Calculated properties

DD-RSH-CAM gives a calcium substitutional on gallium in ordered Ga0.5Al0.5Sb (P-4m2, #115) (atomically ordered alloy) (remark: spin-orbit coupling matters here, and is left out; may be too deep; this method missed its lab check) a transition level above valence band (0/-1) of 0.09 eV and a transition level below conduction band (0/-1) of 1.07 eV.

HSE gives a barium substitutional on aluminum in Al7BN8 (Cm, #8) (ordered-alloy cell, site 4b, N coordination number 4, mean interatomic distance to these N atoms 1.90 Å) (remark: the host's gap may be too narrow; not checked against measurements) a transition level above valence band (+3/+2) of 0.60 eV, a transition level below conduction band (+3/+2) of 4.44 eV, a transition level above valence band (+2/0) of 1.35 eV and a transition level below conduction band (+2/0) of 3.69 eV.

DD-RSH-CAM predicts that Mn on Ti's site in rhombohedral BaTiO3 (R3m) (remark: less sure for a partly filled d or f shell; the carriers may be the host's own; a charge may not be stable; this method missed its lab check) has a transition level above valence band (-2/-3) of 3.72 eV and a transition level below conduction band (-2/-3) of 1.48 eV.

r²SCAN gives Hf on Si's site next to a vacancy of N in β-Si3N4 (P63/m) (on the N site with 3 Si neighbours at a mean 1.74 Å, net spin 1 μB at charge -2 and 0 μB at charge -3) (remark: this method missed its lab check) a transition level above valence band (-2/-3) of 4.82 eV and a transition level below conduction band (-2/-3) of 0.17 eV.